{"formula": "the aqueous cleavage of the Ti-N bond of Ti(OOH)(OH)2-NHTi(OH)3 (a cluster model of titanium nitride in peroxide) by HO2⁻ (keeping its O-O bond)", "case": "3 further explicit waters, etchant at 1 mol/L, a path on which the metal first binds the new group", "xc": "r2SCAN-D4/SMD//B3LYP-D4", "remark": "this method missed its lab check; the change with temperature is unreliable; the metal has fewer neighbors than in many solids, so may react far more easily than its film; the metal may hold too few waters; ωB97M-V's barriers on metals are below measured ones; forms with a further bridge, which can be much lower, were left out", "lg(k/s⁻¹) per bond from Eyring theory at 80 °C and c(etchant) = 1 mol/L": 7.4}